DFT results

amorphous SiO<sub>2</sub> film with TaN(001) top and bottom electrodes and 4.0 × 10¹⁴ cm⁻² of extra oxygen, Ta atom (bonded to 1 O at 2.04 Å and 5 N at 2.07 to 2.31 Å; bonded to the added O; 2.1 Å into the electrode from the electrode's outer plane) at interstitial O (3.3 Å into the electrode from the electrode's outer plane) in a stack by PBEsol ΔSCF on r²SCAN geometries (remark: atoms' shifts narrowly missed their lab check; one small model of the interface; includes a wider rearrangement of the stack) → difference of the Ta 4f binding energy from that of gaseous TaF5 (the solid's counted from the Fermi level, and the gas's from the vacuum level) -11.34 eV, core-level Ta 4f binding-energy shift (relative to the mean line inside the electrode without the defect) 0.01 eV, initial-state part of the Ta 4f shift (relative to the mean line inside the electrode without the defect) -0.11 eV, final-state (screening) part of the Ta 4f shift (relative to the mean line inside the electrode without the defect) 0.12 eV